Simulation summary

| Compound | Case | Theory | Remark | Result |
|---|---|---|---|---|
| amorphous HfO₂ with 6.7 OH/nm² | reaction Ru(PhEt)(Et-chd) → Ru(PhEt)* + Et-chd (Ru(PhEt)(Et-chd) = (1-ethyl-1,4-cyclohexadiene)(ethylbenzene)ruthenium), 1.19 nm² cell | r2SCAN+rVV10 | one patch of a glass that a learned potential made | length of the new Ru-O bond in the product 2.29 angstrom |
| Cl adsorbed on free-standing single-layer h-BN | - | rev-vdW-DF2 | - | q at EF = E_VBM + Eg/2 -1 e |